Formula, Symmetry, Case, Method, Result, experimental value
LaLi₂NaP₂, P-3m1, -, r²SCAN, lattice constant a 4.320 Å; lattice constant c 7.078 Å; density 3.451 g/cm³; mean distance to the nearest neighbour 2.686 Å, -
CPb₂Sn, Ama2, under biaxial strain of +0.5% in the (001) plane, r²SCAN, lattice constant a 3.701 Å; lattice constant b 10.75 Å; lattice constant c 10.64 Å; density 8.557 g/cm³; mean distance to the nearest neighbour 2.225 Å; shortest distance from Sn to its first shell of neighbours 2.142 Å, -
NaCl-type mercury(II) selenide, -, at p = 3 GPa, r²SCAN, lattice constant a 5.672 Å; density 10.17 g/cm³; mean distance to the nearest neighbour 2.836 Å; shortest distance from Se to its first shell of neighbours 2.836 Å; longest distance from Se to its first shell of neighbours 2.836 Å; change in volume -3.989 %, HgSe (F-43m) at ambient pressure: density = 8.38 g/cm³
O₆Ti₂W, P-31m, -, r²SCAN, lattice constant a 4.988 Å; lattice constant c 4.400 Å; density 6.579 g/cm³; mean distance to the nearest neighbour 1.987 Å, -